First-principles data

When the gas-phase dissociative ionization e⁻ + Rh(EtCp) → Rh + EtCp⁺ + 2 e⁻ is calculated with B2GP-PLYP-D3(BJ)//ωB97X-D3(BJ) (remark: not checked against measurements; a ground state's spin is unsure; an atom's spin-orbit lowering may be too small), the thermochemical threshold energy at 0 K is 10.99 eV.
We ran optB88-vdW//rev-vdW-DF2 on CCN* -> CN* + C* at the Si-terminated tetragonal MoSi₂ (112) surface (remark: the same calculation in rev-vdW-DF2 missed its lab check) and found that its activation barrier from the adsorbed reactant is 1.73 eV.
When Ti(NH₂)Cl(a) → Ti(NH₂)(a) + Cl(a) on TiN(100)-N/Ti is calculated with RPBE//rev-vdW-DF2, the activation barrier from the adsorbed reactant is 1.59 eV.
When an O atom (bonded to 1 Ga and 3 Zn; 3.37 Å from the defect) at an O vacancy (charge 0; the missing O was bonded to 1 In, 1 Ga and 2 Zn; nearest metals Ga at 1.7 Å, Zn at 1.7 Å, In at 2.6 Å, Zn at 2.8 Å and Ga at 3.7 Å) in amorphous InGaZnO4 (cooled at 3 K/ps) is calculated with HSE06 on r2SCAN geometries (remark: such values missed their lab check; a learned potential made the glass; the sign means little, as η is near 1), the quadrupole coupling C_Q of ¹⁷O is -2.11 MHz.
When the point defect Cl_N in zinc-blende boron nitride (charge +2, no free-carrier scattering, 1e20 defects/cm³) is calculated with PBEsol (partly with r2SCAN force constants) + T-matrix and Boltzmann transport (remark: the same calculation in r2SCAN missed its lab check on dopants that give free carriers; from a small supercell, whose images affect the defect strongly), the mean phonon-defect scattering rate from the mass change alone (3 THz) is 0.073 ns⁻¹, the mean phonon-defect scattering rate from the mass change alone (4 THz) is 0.25 ns⁻¹, the mean phonon-defect scattering rate from the mass change alone (6 THz) is 1.6 ns⁻¹, the mean phonon-defect scattering rate from the mass change alone (8 THz) is 7.8 ns⁻¹, the mean phonon-defect scattering rate from the mass change alone (12 THz) is 110 ns⁻¹ and the mean phonon-defect scattering rate from the mass change alone (16 THz) is 77 ns⁻¹.
When the point defect Hᵢ in silicon (in the growth that favours it most, with chemical potentials relative to the elements of -0.71 eV for H) is calculated with r2SCAN with HSE06 band edges (remark: not checked against measurements), the formation energy with Fermi level at valence band top (charge +1) is 1.53 eV, the formation energy with Fermi level at valence band top (charge 0) is 2.43 eV, the formation energy with Fermi level at valence band top (charge -1) is 3.20 eV and the formation energy with Fermi level in mid gap is 2.10 eV.
When B on Si's site next to N on O's site in alpha-quartz SiO2 (space group P3221) (charge -1, spin 1/2, about C1 symmetry, nucleus: O with 2 Si at 1.60 to 1.63 Å, 2.73 Å from the atom with the most spin, the lower in isotropic coupling's size of 2 such) is calculated with r2SCAN on HSE06 geometries (remark: in a test radical the isotropic part was over 25% off the all-electron value), the isotropic ¹⁷O hyperfine coupling a is -4.20 MHz and the axial ¹⁷O hyperfine coupling b (A∥ = a + 2b) is -1.24 MHz.
We ran optB88-vdW//rev-vdW-DF2 on zinc-blende cobalt mononitride (remark: not checked against measurements; has imaginary modes) and found that its harmonic enthalpy of formation at 298 K (from solid Co and N2 gas at 1 bar) is -0.034 eV/atom.
We ran r2SCAN+rVV10 on the reaction AlMe3 → AlMe2* + Me* (dissociative adsorption) on bare Ru(0001) (1.01 nm² cell) and found that its zero-point correction to the adsorption energy before reaction is 0.01 eV and its zero-point correction to the reaction energy (from the separated reactants to the product) is 0.01 eV.
We ran LAK on r2SCAN geometries on a Zn atom (bonded to 5 O; 1.84 Å from the defect) at an O vacancy (charge 0; the missing O was bonded to 1 In and 3 Zn; nearest metals In at 1.7 Å, Zn at 1.8 Å, Zn at 1.9 Å, Zn at 2.3 Å and Zn at 3.4 Å) in amorphous In-Zn oxide (In:Zn = 1:3) (remark: such values missed their lab check; a learned potential made the glass) and found that its quadrupole coupling C_Q of ⁶⁷Zn is 10.3 MHz.
We ran DFT-r2SCAN on near-interface oxygen vacancy in a-La₂O₃/a-SiO₂ (1.8 Å into the amorphous La2O3 from interface 1, total charge 0, reaction: the O vacancy + H2 → 2 H on its cations) (remark: one path at one site in one model; a lower spin state wasn't relaxed; not checked against measurements) and found that its energy of the initial state relative to the neutral site alone and H2 in the gas is 0.03 eV and its energy of the transition state relative to the neutral site alone and H2 in the gas is 0.24 eV.
When the gas-phase ion-pair formation e⁻ + AlMe2(GeH3) → AlMe(GeH3)⁺ + CH3⁻ + e⁻ is calculated with PBE0-D3(BJ)//ωB97X-D3(BJ) (remark: not checked against measurements), the thermochemical threshold energy at 0 K is 9.67 eV.